Computed values

ordered Sn$_{0.5}$Si$_{0.5}$O$_{2}$ (I$\bar{4}$), at 10 GPa; GLLB-SC; calculated band gap 5.4 eV
indium gallium aluminum nitride (InGaAlN$_{3}$) (P3m1), -3% biaxial strain in the (11-20) plane; vdW-DF-C09; calculated band gap 1.0 eV